Computed values

1. PbSi5C6 (No. 25): PBEsol transverse acoustic velocity v_T in polycrystalline form 5.491 km s⁻¹, Debye temperature from elastic constants 801.9 K